1. C8H24Ge2InP (P-1): r2SCAN+rVV10 splitting of the top two valence bands 0.23 eV
2. Rb₂SnI₂Br₄ (I4/m): r2SCAN+rVV10 splitting of the top two valence bands 0.00 eV
3. Ba₂RuH₆ (Fm-3m): r2SCAN splitting of the top two valence bands 0.00 eV
4. BaSnO₂ (P2₁/c): r2SCAN splitting of the top two valence bands 0.00 eV
5. K₃Sm₃ThSe₈ (R-3m): r2SCAN+rVV10 splitting of the top two valence bands 0.00 eV
6. SrV₂SiO₈ (P-3): r2SCAN splitting of the top two valence bands 0.18 eV
7. niobium dioxyfluoride (Imma): r2SCAN splitting of the top two valence bands 0.00 eV
8. Ca₂HoTaO₆ (P2₁/c): r2SCAN splitting of the top two valence bands 0.00 eV
9. CuBe₂GaS₄ (I-42m): r2SCAN splitting of the top two valence bands 0.00 eV
10. La₂GeS₅ (P2₁/c): r2SCAN splitting of the top two valence bands 0.08 eV
11. Cs2LiVSe4 (Fddd): r2SCAN+rVV10 splitting of the top two valence bands 0.00 eV
12. LiZrPdTl (F-43m): r2SCAN splitting of the top two valence bands 0.00 eV
13. Tl₂TiCl₄F₂ (C2/m): r2SCAN+rVV10 splitting of the top two valence bands 0.16 eV
14. TlIn2IO8 (Cmmm): r2SCAN splitting of the top two valence bands 0.13 eV
15. PbTcO4I (C2/m): r2SCAN+rVV10 splitting of the top two valence bands 0.48 eV
16. AgSbSeS (R3m): r2SCAN+rVV10 splitting of the top two valence bands 0.00 eV